Computed values

r2SCAN predicts that a Ga atom (bonded to 4 O; 3.32 Å from the defect) at an O vacancy holding one H (charge +1; as H on metal; the missing O was bonded to 2 In and 2 Ga; nearest metals In at 1.9 Å, Ga at 2.0 Å, In at 2.1 Å, Ga at 2.9 Å and Ga at 3.6 Å) in amorphous In-Ga-O with In:Ga = 2:1 (remark: not checked against measurements; a learned potential made the glass; includes a lasting rearrangement of the glass; without the cell's charged background, about 0.2 eV higher per unit of positive charge; with the core hole its sign may differ) has an initial-state contribution to the Ga 1s binding energy shift from the average over Ga atoms in the defect-free film of 0.00 eV and an initial-state contribution to the Ga 1s binding energy shift, referenced to the same atom with no defect present of -0.10 eV. rev-vdW-DF2 predicts that the reaction MoCl5* + SiH3* → MoCl4* + SiH3Cl* on Si-terminated Mo5Si3(110) (remark: this method missed its lab check; a much lower path may exist; only an estimate, as no saddle converged; further bonds break past the saddle) has an energy barrier measured from the isolated adsorbed reactants of 2.46 eV.